First-principles data

We ran PBEsol on r2SCAN geometries on Mg replacing Ru in Ru2Al3 [I4/mmm, No. 139] (chemical potentials bounded by the elemental phases or spontaneous vacancy formation, competing compounds not considered) (remark: not checked against measurements) and found that its Mg impurity formation energy in the Ru-rich limit, referenced to bulk Mg is 1.92 eV and its Mg impurity formation energy in the Al-rich limit, referenced to bulk Mg is 0.25 eV.
We ran r2SCAN on K on Ni's site in NiSi [Pnma] (rich limits set by the pure elements or spontaneous vacancies, ignoring other compounds) (remark: not checked against measurements) and found that its K impurity formation energy in the Ni-rich limit, referenced to bulk K is 7.32 eV and its K impurity formation energy in the Si-rich limit, referenced to bulk K is 6.37 eV.
When Hf on Ta's site in Ta4N5 [I4/m] is calculated with r2SCAN (remark: not checked against measurements), the defect formation energy of dissolved Hf, chemical potentials fixed by bulk Hf and bulk Ta is -1.47 eV.
When an extra Rh atom in silicon-rich hydrogenated amorphous silicon nitride (SiN:H) with 13% H (charge +3, Fermi level at mid-gap, mean over cells' lowest sites) is calculated with r2SCAN+rVV10 on r2SCAN geometries (remark: not checked against measurements; the glass is a bond-switching model), the solution energy referenced to bulk Rh is 4.45 eV and the solution energy referenced to the isolated Rh atom is -1.34 eV.
When one H2 molecule in Y2O3 in the amorphous state (lowest-energy interstitial site of one cell, centre 1.55 Å from the nearest pristine host atom, shortest contact with the host H···O 2.40 Å) is calculated with r2SCAN+rVV10 (remark: not checked against measurements; a learned potential made the glass; bonds of the glass change; for the intact gas, which may also react with the glass), the gas insertion energy E_ins (w.r.t. the free gas, negative for binding) is 0.23 eV and the zero-point correction to the dissolution energy is 0.16 eV.
We ran PBEsol on r2SCAN geometries on Zr replacing Ti in titanium monosilicide (TiSi) [Pnma, No. 62] (chemical potentials bounded by the elemental phases or spontaneous vacancy formation, competing compounds not considered) (remark: not checked against measurements) and found that its Zr impurity formation energy in the Ti-rich limit, referenced to bulk Zr is -0.04 eV and its Zr impurity formation energy in the Si-rich limit, referenced to bulk Zr is -1.74 eV.
We ran PBEsol on r2SCAN geometries on Au replacing Ir in iridium oxide (IrO2) [P42/mnm, No. 136] (chemical potentials bounded by the elemental phases or spontaneous vacancy formation, competing compounds not considered) (remark: not checked against measurements) and found that its Au impurity formation energy in the Ir-rich limit, referenced to bulk Au is 3.32 eV and its Au impurity formation energy in the O-rich limit, referenced to bulk Au is 0.66 eV.
We ran r2SCAN on Cr replacing Si in iridium monosilicide (IrSi) [Pnma, No. 62] (remark: not checked against measurements) and found that its defect formation energy of dissolved Cr, chemical potentials fixed by bulk Cr and bulk Si is 2.41 eV.
When interstitially incorporated Be in amorphous TaC (relaxed from the largest voids, site-averaged) is calculated with r2SCAN (remark: not checked against measurements; a learned potential made the glass; the glass settled further at some sites), the solution energy referenced to bulk Be is -0.48 eV.
When an extra nickel atom in organosilicate glass (SiCOH) in which every Si bears one methyl group (in charge state -1, EF = (E_VBM + E_CBM)/2, averaged over the most favourable site per cell) is calculated with r2SCAN+rVV10 on r2SCAN geometries (remark: not checked against measurements; the glass is a bond-switching model), the solution energy referenced to bulk Ni is 4.83 eV and the solution energy referenced to the isolated Ni atom is -0.02 eV.
When interstitially incorporated Rh in amorphous Si2N2O (in charge state +1, EF = (E_VBM + E_CBM)/2, averaged over the most favourable site per cell) is calculated with r2SCAN (remark: not checked against measurements; a learned potential made the glass; the guest binds to a flaw of the glass in some cells), the solution energy referenced to bulk Rh is 3.06 eV and the solution energy referenced to the isolated Rh atom is -2.35 eV.
We ran RPBE on r2SCAN geometries on Bi replacing Al in Ti2AlC [P63/mmc, No. 194] (remark: not checked against measurements) and found that its defect formation energy of dissolved Bi, chemical potentials fixed by bulk Bi and bulk Al is 0.00 eV.
When Pd replacing N in tungsten mononitride (WN) [Pm-3m, No. 221] is calculated with optB86b-vdW on r2SCAN geometries (remark: not checked against measurements), the dissolution energy of Pd with bulk Pd and N2 as reference states is 4.10 eV.
When the V_Ta–H complex in Ta5N6 [P63/mcm, No. 193] (lowest-energy V_Ta site, H neighbors: 1 N, incl. E_f(V_Ta), μ_H from H2(g), μ_Ta from pure Ta) is calculated with r2SCAN (remark: not checked against measurements; the real crystal is probably full of vacancies, unlike this ideal one; a site further from the vacancy may bind it more), the solution energy E_sol excluding zero-point energy is 0.32 eV and the ZPE-corrected solution energy is 0.48 eV.
When interstitially incorporated Re in amorphous Ta50C25N25 (relaxed from the largest voids, site-averaged) is calculated with r2SCAN (remark: not checked against measurements; a learned potential made the glass; the glass settled further at some sites), the solution energy referenced to bulk Re is 0.75 eV.
We ran HSE06 on r2SCAN geometries on an extra Ti atom in amorphous LaAlO3 (charge +3, Fermi level at mid-gap, mean over cells' lowest sites) (remark: not checked against measurements; a learned potential made the glass) and found that its solution energy referenced to the isolated Ti atom is -7.90 eV.
We ran RPBE on r2SCAN geometries on substitutional Ir in zirconium (Zr) [P63/mmc, No. 194] (remark: not checked against measurements) and found that its solution energy of Ir relative to bulk Ir is -0.67 eV.
We ran r2SCAN+rVV10 on r2SCAN geometries on an extra W atom in hydrogenated amorphous silicon, with 10% H (charge +2, Fermi level at mid-gap, mean over cells' lowest sites) (remark: not checked against measurements; a learned potential made the glass; charge or spin leaves the guest in some cells; an electronic state is unsure) and found that its solution energy referenced to bulk W is 1.09 eV and its solution energy referenced to the isolated W atom is -7.26 eV.
We ran r2SCAN on Sn on Al's site in PtAl2 [Fm-3m] (rich limits set by the pure elements or spontaneous vacancies, ignoring other compounds) (remark: not checked against measurements) and found that its Sn impurity formation energy in the Pt-rich limit, referenced to bulk Sn is -0.69 eV and its Sn impurity formation energy in the Al-rich limit, referenced to bulk Sn is 0.76 eV.
When interstitial Mo in ZrC [Fm-3m] is calculated with RPBE on r2SCAN geometries (remark: not checked against measurements), the solution energy of Mo relative to bulk Mo is 8.21 eV.
We ran PBEsol on r2SCAN geometries on Sc replacing vanadium in vanadium aluminum carbide (V2AlC) [P63/mmc, No. 194] (remark: not checked against measurements) and found that its defect formation energy of dissolved Sc, chemical potentials fixed by bulk Sc and bulk V is 0.53 eV.
We ran HSE06 on r2SCAN geometries on interstitially incorporated Zn in amorphous La2O3 (in charge state +1, EF = (E_VBM + E_CBM)/2, averaged over the most favourable site per cell) (remark: not checked against measurements; a learned potential made the glass; charge or spin leaves the guest in some cells; the glass settled further in some cells) and found that its solution energy referenced to the isolated Zn atom is -0.66 eV.
We ran optB86b-vdW on r2SCAN geometries on Fe replacing Al in OsAl [Pm-3m, No. 221] (chemical potentials bounded by the elemental phases or spontaneous vacancy formation, competing compounds not considered) (remark: not checked against measurements) and found that its Fe impurity formation energy in the Os-rich limit, referenced to bulk Fe is 0.24 eV and its Fe impurity formation energy in the Al-rich limit, referenced to bulk Fe is 0.97 eV.
We ran r2SCAN on Nb on Sc's site in ScAl [Pm-3m] (remark: not checked against measurements) and found that its defect formation energy of dissolved Nb, chemical potentials fixed by bulk Nb and bulk Sc is 1.08 eV.
When interstitially incorporated La in amorphous W50Si20N30 (relaxed from the largest voids, site-averaged) is calculated with r2SCAN (remark: not checked against measurements; a learned potential made the glass), the solution energy referenced to bulk La is -1.39 eV.
When Cd replacing C in tungsten carbide (WC) [P-6m2, No. 187] is calculated with r2SCAN (remark: not checked against measurements), the solution energy of Cd relative to bulk Cd and diamond is 11.38 eV.
When an extra Au atom in amorphous fluorosilicate glass (SiOF) with 7% F (charge state 0, averaged over the lowest-energy site in each cell) is calculated with HSE06 on r2SCAN geometries (remark: not checked against measurements; the glass is a bond-switching model), the solution energy referenced to the isolated Au atom is 0.09 eV.
When vacancy-trapped iodine in nickel (Ni) [Fm-3m, No. 225] (FM state, I 12-fold coordinated to Ni, vacancy formation energy included, I chemical potential from I2(g)) is calculated with PBEsol on rescaled RPBE geometries (remark: not checked against measurements), the solution energy E_sol excluding zero-point energy is 1.93 eV and the E_sol incl. RPBE ZPE is 1.94 eV.
When F trapped at a vacancy of W in W2C [P-31m] (F next to 3 W and 1 C, including the vacancy's formation, F taken from HF with release of H2, removed W referred to the pure element) is calculated with r2SCAN+rVV10 on rescaled r2SCAN geometries (remark: not checked against measurements), the solution energy E_sol excluding zero-point energy is 2.21 eV and the ZPE-corrected solution energy (ZPE from r2SCAN) is 2.16 eV.
We ran RPBE on r2SCAN geometries on Zr replacing Si in tungsten disilicide (WSi2) [I4/mmm, No. 139] (chemical potentials bounded by the elemental phases or spontaneous vacancy formation, competing compounds not considered) (remark: not checked against measurements; may not be converged with the cell's size) and found that its Zr impurity formation energy in the W-rich limit, referenced to bulk Zr is 1.74 eV and its Zr impurity formation energy in the Si-rich limit, referenced to bulk Zr is 2.20 eV.
We ran DD-PBE0 on r2SCAN geometries on an extra Co atom in amorphous SrTiO3 (charge 0, mean over cells' lowest sites) (remark: not checked against measurements; a learned potential made the glass) and found that its solution energy referenced to the isolated Co atom is -1.35 eV.
We ran r2SCAN+rVV10 on r2SCAN geometries on an extra Al atom in amorphous Al2SiO5 (charge 0, mean over cells' lowest sites) (remark: not checked against measurements; a learned potential made the glass; charge or spin leaves the guest in some cells) and found that its solution energy referenced to bulk Al is 0.92 eV.